DFT results

| Formula | Symmetry | System | Functional | Remark | Result |
|---|---|---|---|---|---|
| Fe3Cd2Si | R-3m, No. 166 | +2.4% (0001) biaxial strain | HSE06 | doubtful | energy relative to the unstrained structure 11.94 meV per atom |
| BN | Fmm2 | +5.4% shear strain between [001] and [010] | vdW-DF3-opt2 | - | energy relative to the unstrained structure -0.302 meV per atom; σ_shear -0.194 GPa |
| AlCdSbSe | R3m, No. 160 | -1.2% (0001) biaxial strain | r2SCAN | - | energy relative to the unstrained structure 2.926 meV per atom; avg. in-plane stress (+ = tension) -1.287 GPa |
| In4S2Te3Se | P1, No. 1 | -1% (010) biaxial strain | PBEsol | - | energy relative to the unstrained structure 0.752 meV per atom; avg. in-plane stress (+ = tension) -0.370 GPa |